DFT (r2SCAN) predicts that TaSi3Ge4 in R3m, #160 has an E_form of 0.3 eV atom⁻¹.
hybrid DFT (HSE06) predicts that AlRu3Ti2 in P4/mmm, #123 (+3.6% biaxial strain in the (001) plane, other dimensions held) has a minimum optical phonon frequency ω_min at the Γ point (imaginary modes negative) of 106.1 1/cm.
PBEsol+D3 gives CaCu2GeS4 in I-42m, #121 an effective mass of electrons of 0.22 m0.
DFT-PBEsol gives Y2CuNi in P4/mmm an elastic stiffness coefficient c33 of 129.0 GPa, an elastic stiffness coefficient c44 of 34.30 GPa, an isotropically averaged Drude plasma energy of 5.479 eV, a Drude plasma frequency for light polarized in the basal plane of 5.536 eV, a Drude ħω_p (c-axis component) of 5.362 eV and a ⟨ρλ⟩ (orientational average) of 8.882 10⁻¹⁶ Ω m².
DFT (r2SCAN) gives wolframite-type scandium tantalate a mean Sc–neighbor distance (6 nearest neighbors) of 2.123 Å.
PET-OMAD-S+D3(BJ) (machine-learned potential) gives ZrBa6S8 in Fm-3m, #225 a G_Hill of 25.19 GPa, an isotropic Young's modulus in the Voigt–Reuss–Hill (VRH) scheme of 64.27 GPa, an elastic stiffness coefficient c11 of 105.0 GPa, an elastic stiffness coefficient c12 of 19.17 GPa, an elastic stiffness coefficient c44 of 17.35 GPa and a ν (Hill average) of 0.276.
hybrid DFT (HSE06) gives CsRbAgSb in Ama2 (-1.5% biaxial strain in the (001) plane) a theoretical direct band gap of 1.873 eV.
TASK predicts that K2CsI2Br in Immm has an effective mass of electrons of 0.63 m0.